Computed values

β-Cu<sub>2</sub>P<sub>2</sub>O<sub>7</sub>
functional: r²SCAN
calculated band gap once filled with Li: 0.00 eV

MnCoF<sub>8</sub> in P-1, No. 2, element: Li
functional: r2SCAN+U
calculated band gap once filled with Li: 2.73 eV